Calculated properties

HSE06 run on CdSiSb2 (space group I-42d) finished: calculated smallest direct gap = 0.882 eV, directionally averaged hole effective mass (harmonic mean) = 0.117 mₑ
GAM run on monoclinic Ca₄IrZn (space group #15), (001) facet, thickness t = 5.5 Å finished: work function Φ = 2.6 eV
PET-OMat-S (machine-learned potential) run on monoclinic Ga₂Al₃BAs₆ (space group #8), cadmium atom occupying an aluminum lattice site (site 3 of 3), 1 out of 18 finished: ΔE_sub = 1.0 eV
HISS run on monoclinic RhNbO₄ (space group #13), (010) facet, thickness t = 17.1 Å finished: ionization potential (IP) = 8.5 eV
r²SCAN run on orthorhombic HfTi₃N₄ (space group #47) finished: calculated VBM–CBM gap = 0.0 eV
r²SCAN run on monoclinic Rb₂MnCu₂Te₄ (space group #12), (001) facet, thickness t = 9.6 Å finished: surface energy γ = 0.2 J m-2
PBEsol run on orthorhombic Pt₄In (space group #74), (001) facet, thickness t = 13.9 Å finished: surface energy γ = 1.9 J m-2
PBEsol run on hexagonal HfZrSbAs (space group #187), (11-20) facet, thickness t = 5.8 Å finished: electronic DOS in a window of about ±0.2 eV centered on the Fermi energy = 0.477 states/eV per atom